HSE06 on r2SCAN geometries run on amorphous In-Ga-Zn-O (In:Ga:Zn = 1:1:2), Zn atom (bonded to 4 O; 2.58 Å from the defect) at an O vacancy (charge +2; the missing O was bonded to 2 Ga and 1 Zn; nearest metals Zn at 1.9 Å, Ga at 2.2 Å, Zn at 2.5 Å, Zn at 2.6 Å and Ga at 2.9 Å) (remark: such values missed their lab check; a learned potential made the glass; includes a lasting rearrangement of the glass) finished: quadrupole coupling C_Q of ⁶⁷Zn = 24.6 MHz
r2SCAN+rVV10 run on bare NiSi (010) substrate (Pnma axes, b < a, c), C atom (bonded to 3 H and C) of intact adsorbed Pt(MeCp)Me3, adsorbed at an areal density of 0.89/nm² (remark: the thin slab distorts; the surface is metastable, as it has a lower form; partly dissociated, with a bond stretched by over 18%; at best metastable, as a reacted form is lower) finished: bond length C-H = 1.09 Å, bond length C-C = 1.49 Å, height above the adsorbate-free surface's top heavy atom = 4.0 Å
HSE06-D3//r2SCAN+rVV10 run on atomic F adsorbed on hydroxylated hexagonal La2O3(0001), with 10.0 OH per nm², coverage 0.83 per nm² (remark: not checked against measurements; one of several forms of this termination; the surface is metastable, as it has a lower form) finished: adsorption energy (negative if bound) = -3.17 eV, adsorption energy (against half a free F2 molecule) = -2.40 eV
optB88-vdW//r2SCAN+rVV10 run on bare copper(111), reaction Ru(EtCp)2 → C14H17Ru* + H* (by C-H scission; Ru(EtCp)2 = bis(ethylcyclopentadienyl)ruthenium) at a full inhibitor layer of 1-hexyne (bound by BuCCH → C6H9* + ½ H2; 6.1 per nm²), surface cell area 1.48 nm² (remark: not checked against measurements; a surface atom is drawn up, over an unknown barrier; from a constrained structure, not a true saddle) finished: transition-state energy (relative to the separated reactants) = 3.90 eV, activation barrier (from the adsorbed state) = 4.47 eV, shift of the transition-state energy by the inhibitor (inhibited less uninhibited surface, each at its best site) = 3.72 eV